{"formula": "Pd6NiAg2Sn3", "sg": "C2/m", "xc": "DFT-PBEsol", "remark": "doubtful: the average over energy may be far from the value at the Fermi level itself, and can even change the other way", "average DOS within approximately ±0.4 eV of the Fermi level [states/eV per atom]": 0.431}
{"formula": "NaZn7O8", "sg": "P-4m2", "case": "far pair", "xc": "CHGNet 0.3.0 (machine-learned potential)", "pair interaction energy E_int (negative values indicate attraction) [eV]": 0.694}
{"formula": "Hf4ZrS5Se5", "sg": "Cm", "case": "atomically thin sheet, 2 layers", "xc": "vdW-DF-C09", "remark": "doubtful", "electron affinity [eV]": 5.1}
{"formula": "NbSe5", "sg": "Cmcm", "xc": "rVV10", "lowest zone-center optical phonon frequency (negative if imaginary) [1/cm]": 26.64}
{"formula": "Hf2AlB6", "sg": "P6/mmm", "case": "(10-10) facet, 13.9 Å film", "xc": "r2SCAN+SOC", "remark": "doubtful: it includes the strain energy of another functional's geometry", "γ_surf [J m⁻²]": 3.4}
{"formula": "Sr3CaZn4O8", "sg": "Pm", "xc": "DFT-PBEsol", "mixing enthalpy with respect to Pnma SrZnO2 and Pnma CaZnO2 [meV/atom]": 9.648}
{"formula": "Ti3MoNi2", "sg": "P4/mmm", "case": "(110) facet, 8.7 Å film", "xc": "SG4", "average DOS within approximately ±0.2 eV of the Fermi level [states/eV per atom]": 1.312}
{"formula": "Al3B2As5", "sg": "Cm", "case": "V(B)^0, 30-atom cell, from the pure elements", "xc": "r2SCAN+rVV10", "remark": "doubtful: it includes the strain energy of another functional's geometry", "energy of formation [eV]": 1.9}
{"formula": "CdHgSSe", "sg": "Cm", "xc": "M05", "theoretical maximum gap around the Fermi energy [eV]": 2.017, "theoretical E_gap (HOMO-LUMO) [eV]": 2.017}
{"formula": "MgHgTe2", "sg": "Pmn21", "xc": "LMBJ", "electron band mass [m₀]": 0.16}
{"formula": "InAlTe3", "sg": "Cc", "case": "(010) facet, 12.9 Å film", "xc": "PBEsol+D3(BJ)", "remark": "doubtful: it includes the strain energy of another functional's geometry", "γ_surf [J m⁻²]": 0.6}
{"formula": "CsLiCd3O4", "sg": "Cm", "case": "V(O)^0 (site 3 of 4), 27-atom cell, from the pure elements", "xc": "DFT (LDA)", "remark": "doubtful: it includes the strain energy of another functional's geometry", "energy of formation [eV]": 3.7}